With DFT-r2SCAN, we obtain for HfAs2O7 (hafnium pyroarsenate) (#19) a D_calc of 4.47 g cm⁻³, an energy relative to the most stable decomposition products of 32 meV atom⁻¹ and a cohesive energy of 5.24 eV/atom.